First-principles data

reaction Sc(N(CH3)2)3(g) + 1/3 Si3H8(g) → ScSi(s) + 3 CH3NCH2(g) + 17/6 H2(g) by ωB97M-V with measured sublimation enthalpies and rev-vdW-DF2's formation energy of the solid (remark: this method missed its lab check) → reaction enthalpy ΔH at T = 298 K 1.96 eV
gas-phase ligand exchange Co(Me-amd)2 + Zn(C2H5)2 → Co(Me-amd)(C2H5) + Zn(Me-amd)(C2H5), Me-amd: N,N'-dimethylacetamidinate by collision-limit rate theory on ωB97M-V//ωB97X-D3(BJ) (remark: not checked against measurements; no saddle was found, and the real rate may be far lower; a ground state's spin is unsure) → upper bound on log10(reaction probability per collision) at 100 °C (high-pressure limit) -7.6, upper bound on log10(reaction probability per collision) at 200 °C (high-pressure limit) -5.8, upper bound on log10(reaction probability per collision) at 300 °C (high-pressure limit) -4.6, upper bound on log10(reaction probability per collision) at 400 °C (high-pressure limit) -3.7
elementary step MoBr₂(ads) + H(ads) → MoBr(ads) + HBr(ads) on the Si-terminated (110) surface of Mo₅Si₃ by harmonic transition-state theory on r²SCAN+rVV10//rev-vdW-DF2 (remark: the same calculation in rev-vdW-DF2 missed its lab check on barriers; no saddle, and the path may rise further) → lg(k_f/s⁻¹) at 200 °C, site-normalised, unit coverages -13.8, lg(k_f/s⁻¹) at 300 °C, site-normalised, unit coverages -8.8, lg(k_f/s⁻¹) at 400 °C, site-normalised, unit coverages -5.2, log10 of the reverse rate constant in s⁻¹ at 300 °C, per site at unit coverages 13.1
oxidation of the Si-Si bond in the silicon cluster model Si(SiH₃)₂F-SiH₃ by H₂SO₅ in aqueous solution, stepwise oxidation by 1 molar preassociated etchant with 3 added explicit waters by PBE0-D3(BJ)/SMD//B3LYP-D4 (remark: this method missed its lab check) → ΔG(separated reactants → reactant complex) at 25 °C 27.5 kJ/mol, Gibbs free energy of the intermediate (adduct) relative to the separated reactants at 25 °C 87.7 kJ/mol, ΔG‡ of TS2 for Si–O formation with Si–Si cleavage, O–O cleavage and H transfer at 25 °C, measured from the separated reactants 98.4 kJ/mol, free energy of the product complex with respect to the isolated reactants at 25 °C -472.0 kJ/mol
bare m-ZrO₂(001), etch step CH3F(g) → CH3 (on 1 O) + F (on 2 Zr) (CH3F breaking its C-F bond), computational cell spanning 1.07 nm² in the surface plane by transition-state theory on RPBE//r²SCAN+rVV10 (remark: not checked against measurements; the surface is metastable, as it has a lower form) → log10 of the forward rate per vacant site (s⁻¹) from the gas at a reactant partial pressure of 1 Torr and 250 °C -10.6, log10 of the forward rate per vacant site (s⁻¹) from the gas at a reactant partial pressure of 1 Torr and 600 °C -5.3
substrate-free HfO₂ film with a thickness of 2 cation layers, cut parallel to the (010) plane of the polar Pca21 crystal, bulk polarization along c, pristine surfaces by LDA on r²SCAN+rVV10 geometries (remark: not checked against measurements; it may have no barrier to the lower form; only metastable) → surface energy γ (mean of both faces) 2.01 J m⁻², excess energy over the monoclinic bulk crystal (space group P21/c) 1697.9 meV per cation, abs. face-to-face vacuum-level offset 0.01 eV
sapphire (alumina), F_O-Ca_Al complex, charge -1, spin 1/2, about C1 symmetry, nucleus: Al with 5 O at 1.81 to 2.04 Å, 2.72 Å from the atom with the most spin by hybrid DFT (HSE06) (remark: this charge is never the stable one; the isotropic part lacks core polarization) → ²⁷Al isotropic hyperfine coupling constant 135 MHz, b(²⁷Al) = (A_∥ − A_iso)/2 8.45 MHz
model 3 of an O vacancy near the interface of SiO₂ on polar 4H-SiC faces, depth 0.8 Å in a-SiO₂ from interface 1, on Si-face 4H-SiC (0001) by HISS (remark: one site in one model; the same calculation in HSE06 missed its lab check) → position of the +2/0 charge transition level relative to the valence-band maximum of 4H-SiC 0.03 eV
bare (0001)-oriented cobalt surface, Si atom (in C5H16NSi2; bonded to N and 3 C) of reacted SiMe3(NHSiMe3) (split into C5H16NSi2 (on Co) and CH3 (on Co)), areal coverage of 0.68 per square nanometer by RPBE ΔSCF on r²SCAN+rVV10 geometries (remark: not checked against measurements; other products may be lower) → core-level Si 2p3/2 binding-energy shift (relative to Si bonded to N and 3 C in gaseous SiMe3(NHSiMe3), after adding the adsorbate-free surface's work function) -0.35 eV
amorphous indium zinc oxide with an atomic In:Zn ratio of 1:2, O atom (bonded to 1 In and 3 Zn; 3.09 Å from the defect) at interstitial H (charge +1; as a hydroxyl; nearest metals Zn at 2.4 Å, Zn at 2.4 Å, Zn at 2.5 Å, Zn at 2.6 Å and In at 2.8 Å) by DFT (r2SCAN) (remark: such values missed their lab check; a learned potential made the glass) → ¹⁷O quadrupole coupling C_Q (eQV_zz/h) 3.33 MHz, η_Q 0.46
(100) HfF₄ surface, top Hf atom (originally bonded to 6 F) carrying 1 N2H4, simulation cell with a 1.52 nm² cross-section parallel to the surface by r²SCAN+rVV10 → Bader atomic charge of Hf 2.90 e, total Bader charge of the ligands 0.18 e, outward displacement of the Hf atom 0.06 Å, shortest surface bond of the Hf atom 2.03 Å, no. of Hf-surface bonds left 5
orthorhombic zirconium disilicide in Cmcm, C49 phase (c < a < b setting), uniaxial tension along [100], lateral stresses relaxed by DFT (r2SCAN) (remark: past the first instability in r2SCAN) → volumetric strain at a tensile strain of 25% 8.8 %